Simulation summary

| Formula | System | Method | Remark | Workfunction [eV] |
|---|---|---|---|---|
| Fe₂SbPSe₆ | 2D sheet, in-plane strain: +6%, biaxial | LDA | doubtful | 4.91 |
| TaMoS₄ | 2D sheet, in-plane strain: +1.6%, biaxial | optB86b-vdW | - | 6.13 |
| CrNbS₄ | 2D sheet | PBE | - | 5.78 |
| WReS4 | sheet | PBE | - | 4.32 |
| Sr₂CuO₂I₂ | 2D sheet | RPBE+U | - | 6.06 |
| HfSnSe₄ | 2D sheet, +2% uniaxial strain along the shortest lattice vector, other dimensions fixed | optB86b-vdW | - | 6.14 |
| ZrSnSe₄ | 2D sheet, +0.5% in-plane uniaxial strain perpendicular to the shortest lattice vector | optB88-vdW | - | 6.23 |
| NbS2 | sheet, +1.5% biaxial strain in its plane | PBEsol | - | 5.33 |